Computed values

Ti2V2Ru (I4/mmm)
functional: DFT (r2SCAN)
shear modulus: 81.0 GPa
elastic modulus: 205 GPa
Poisson ratio (ν): 0.27
density ρ: 6.70 g/cm3
hydrostatic bulk modulus: 147 GPa
Ranganathan–Ostoja-Starzewski anisotropy index: 0.09